First-principles data

MnWC2 (P63/mmc), on the lattice of MnWN2 by PBEsol → D(E) averaged from about 0.2 eV below to about 0.2 eV above E_F 0.513 states/eV per atom, MCA energy (positive for easy-axis anisotropy) -0.019 meV per atom, magnetocrystalline anisotropy energy per unit volume (positive values favor an easy axis) -0.325 MJ/m³, orbital contribution to the magnetic moment of the most magnetic element -0.002 Bohr magnetons
C22H14 (P-1), at 1 GPa by rVV10 (remark: doubtful: the cell isn't fully relaxed; without LO-TO splitting) → highest phonon wavenumber at q = 0 (without LO–TO splitting) 3123 cm^-1
LuAgTeSe (P2/m) by PET-MAD-S 1.6 (machine-learned potential) → lowest optical phonon frequency at Γ (imaginary shown as negative) -30.19 cm^-1
Hf3Ti2Se9Te (P3m1), -4.5% uniaxial strain along [11-20] by OFR2 → calculated bandgap energy 0.00 eV